DFT results

We ran r2SCAN on monoclinic sodium niobium oxide [Pc] and found that its ε∞ (r2SCAN) is 4.86.
We ran r2SCAN on monoclinic CoFe₃IrS₁₃ [P2₁] and found that its ε∞ (r2SCAN) is 13.48.
We ran r2SCAN on BiAsO3 [P21/c] and found that its ε∞ (r2SCAN) is 5.02.
We ran r2SCAN on tetragonal AlSi₂C₄P [I-42m] and found that its ε∞ (r2SCAN) is 6.77.
We ran r2SCAN on LiAl3SnSb2 [Imm2] and found that its ε∞ (r2SCAN) is 12.34.
We ran r2SCAN on monoclinic BaSrPH [P2₁/c] and found that its ε∞ (r2SCAN) is 6.18.
When monoclinic ordered Ba₀.₅Sr₁.₅ScGaO₅ [P2₁] is calculated with r2SCAN, the ε∞ (r2SCAN) is 3.73.
We ran r2SCAN on Ge4SiS6 [Cc] and found that its ε∞ (r2SCAN) is 7.43.